DFT results

- low-density non-crystalline InGaZnO₄ (mass density 4.75 g/cm³), O atom (bonded to 4 In; 2.59 Å from the defect) at an O vacancy (charge +2; the missing O was bonded to 3 In; nearest metals In at 2.4 Å, In at 2.6 Å, In at 2.9 Å, Zn at 3.1 Å and In at 4.0 Å): r2SCAN meta-GGA (remark: such values missed their lab check; a learned potential made the glass) ¹⁷O quadrupolar coupling constant C_Q 3.97 MHz, quadrupolar asymmetry 0.52